First-principles data

Calculations on a boron–nitrogen defect pair (B_N–N_B) in hexagonal boron nitride (at the measured lattice, charge -1, spin 1/2, about C1 symmetry, nucleus: B with 3 N at 1.44 to 1.48 Å, 4.03 Å from the atom with the most spin) with HSE06 (remark: this charge is never the stable one; in a test radical the isotropic part was over 25% off the all-electron value) yield a smallest-magnitude ¹¹B A-tensor principal component of 0.81 MHz, an intermediate-magnitude principal value of A(¹¹B) of 1.64 MHz, a largest-magnitude principal value of the ¹¹B hyperfine tensor of 11.8 MHz and a core-polarization correction to the ¹¹B Fermi-contact hyperfine coupling of -5.62 MHz.